DFT results

the asymmetric 12.7° tilt grain boundary about [110], (-6 6 7)/(-7 7 5) in CsCl-type RuAl
functional: DFT (r2SCAN)
excess volume per unit area: 0.22 Å
d_min(Al-Al): 2.44 Å
shortest Al-Ru contact: 2.31 Å
d_min(Ru-Ru): 2.46 Å

asymmetric 52.2° grain boundary (5 -11 3)/(-5 -9 7) (Σ31) in CsCl-type NiAl
functional: DFT (r2SCAN)
remark: may depend on the cell's size
excess volume per unit area: 0.34 Å
d_min(Al-Al): 2.56 Å
shortest Al-Ni contact: 2.30 Å
d_min(Ni-Ni): 2.44 Å

the asymmetric 48.2° grain boundary (5 -7 1)/(-1 -1 1) (Σ15) in fcc Al
functional: DFT (r2SCAN)
excess volume per unit area: 0.36 Å
d_min(Al-Al): 2.61 Å

Sc-rich antiphase boundary on (1 0 0) with displacement vector 1/2[1 -1 0] in L12 Al3Sc
functional: DFT (r2SCAN)
excess volume per area (against the perfect crystal with as many atoms): 0.27 Å
d_min(Al-Al): 2.89 Å
shortest Al-Sc contact: 2.85 Å
d_min(Sc-Sc): 3.13 Å

the asymmetric 27.8° grain boundary (2 -8 7)/(-10 4 1) (Σ13) in fluorite NiSi2
functional: DFT (r2SCAN)
excess volume per unit area: 0.35 Å
d_min(Si-Si): 2.25 Å
shortest Si-Ni contact: 2.19 Å
d_min(Ni-Ni): 2.57 Å

asymmetric 52.2° grain boundary (3 -4 0)/(2 -11 10) (Σ75) in fcc Rh
functional: DFT (r2SCAN)
excess volume per unit area: 0.29 Å
d_min(Rh-Rh): 2.46 Å

the asymmetric 26.5° grain boundary (7 -12 4)/(-13 -6 2) (Σ19) in fcc Ir
functional: DFT (r2SCAN)
excess volume per unit area: 0.40 Å
d_min(Ir-Ir): 2.41 Å

the asymmetric 73° grain boundary (1 0 -1)/(2 -1 -9) in D023 Al3Zr
functional: DFT (r2SCAN)
excess volume per unit area: 0.30 Å
d_min(Al-Al): 2.53 Å
shortest Al-Zr contact: 2.69 Å
d_min(Zr-Zr): 3.28 Å

asymmetric 46.4° grain boundary (12 -11 5)/(16 -3 -5) (Σ29) in fluorite CoSi2
functional: DFT (r2SCAN)
remark: a lower structure may exist
excess volume per unit area: 0.13 Å
d_min(Si-Si): 2.33 Å
shortest Si-Co contact: 2.14 Å
d_min(Co-Co): 2.36 Å